monoclinic Al1 Ga3 Ge1 Sb2 Te1 (No. 8) was studied in MACE-MPA-0 (machine-learned potential), where its transverse speed of sound in a polycrystal equals 2.189 km/s and its elastic Debye temperature equals 237.7 K.
Within PBEsol, tetragonal Co8 Pd1 (No. 139) is found to have a transverse speed of sound in a polycrystal of 3.369 km/s and an elastic Debye temperature of 504.1 K.
Within PBEsol, monoclinic Ge2 Se1 Te1 (No. 6) is found to have a transverse speed of sound in a polycrystal of 2.219 km/s and an elastic Debye temperature of 251.8 K.
orthorhombic B2 Hf1 Ti1 (No. 38) was studied in HSE06, where its transverse speed of sound in a polycrystal equals 4.690 km/s and its elastic Debye temperature equals 675.1 K.
Within PBEsol, monoclinic Cu1 Nb3 O8 (No. 15) is found to have a transverse speed of sound in a polycrystal of 2.940 km/s and an elastic Debye temperature of 436.8 K.
Within LDA, LaAuOS (Cmme) is found to have a transverse speed of sound in a polycrystal of 2.056 km/s and an elastic Debye temperature of 260.4 K.
monoclinic Be4 K1 Li2 Na1 P4 (No. 12) was studied in PET-OMAD-S+D3(BJ) (machine-learned potential), where its transverse speed of sound in a polycrystal equals 4.574 km/s and its elastic Debye temperature equals 607.3 K.
Ag4PbSiS6 (Cm) was studied in PBEsol, where its transverse speed of sound in a polycrystal equals 1.526 km/s and its elastic Debye temperature equals 182.1 K.
Within PET-OMat-S (machine-learned potential), MgZnCd3Te5 (P1) is found to have a transverse speed of sound in a polycrystal of 1.683 km/s and an elastic Debye temperature of 172.4 K.
Within HSE06, orthorhombic Ca2 Ge1 Mg2 Sn1 (No. 74) is found to have a transverse speed of sound in a polycrystal of 3.131 km/s and an elastic Debye temperature of 348.4 K.
Within PBEsol, triclinic Au4 Mg2 S7 Se1 (No. 1) is found to have a transverse speed of sound in a polycrystal of 1.995 km/s and an elastic Debye temperature of 248.5 K.
Sr2CdP2 (Cmc21) was studied in PBEsol, where its transverse speed of sound in a polycrystal equals 2.601 km/s and its elastic Debye temperature equals 289.6 K.
triclinic Bi1 Ir4 P4 Sb3 (No. 1) was studied in PET-OMat-S (machine-learned potential), where its transverse speed of sound in a polycrystal equals 2.824 km/s and its elastic Debye temperature equals 348.2 K.
Within PBEsol, hexagonal Ni3 Si2 Zr1 (No. 191) is found to have a transverse speed of sound in a polycrystal of 3.741 km/s and an elastic Debye temperature of 531.5 K.
monoclinic Ac1 La1 S4 Tl2 (No. 10) was studied in PBEsol, where its transverse speed of sound in a polycrystal equals 1.831 km/s and its elastic Debye temperature equals 197.9 K.
Within PET-OMat-S (machine-learned potential), Co3PtAl4 (R3) is found to have a transverse speed of sound in a polycrystal of 3.032 km/s and an elastic Debye temperature of 430.7 K.
Within PET-OMat-S (machine-learned potential), BaSr3Ag4P2As2 (Cm) is found to have a transverse speed of sound in a polycrystal of 2.317 km/s and an elastic Debye temperature of 260.5 K.
Within HISS, monoclinic Ca1 Ga2 S2 Te2 (No. 5) is found to have a transverse speed of sound in a polycrystal of 2.005 km/s and an elastic Debye temperature of 216.7 K.
Cu2Al2S3Te (C2) was studied in LDA, where its transverse speed of sound in a polycrystal equals 2.764 km/s and its elastic Debye temperature equals 342.2 K.
Within Stillinger-Weber (force field), monoclinic Cd2 Hg2 S1 Se2 Te1 (No. 6) is found to have a transverse speed of sound in a polycrystal of 1.855 km/s and an elastic Debye temperature of 202.1 K.
monoclinic Au4 Cs5 I2 Rb1 (No. 12) was studied in PBEsol, where its transverse speed of sound in a polycrystal equals 0.925 km/s and its elastic Debye temperature equals 84.83 K.
Within PBEsol, Rb4Pd2AsP3 (Pm) is found to have a transverse speed of sound in a polycrystal of 1.686 km/s and an elastic Debye temperature of 183.1 K.
orthorhombic Ga4 S4 Se1 Te1 (No. 44) was studied in LDA, where its transverse speed of sound in a polycrystal equals 2.199 km/s and its elastic Debye temperature equals 251.0 K.
orthorhombic Hg1 Mg1 Te2 (No. 31) was studied in PBEsol, where its transverse speed of sound in a polycrystal equals 1.425 km/s and its elastic Debye temperature equals 151.4 K.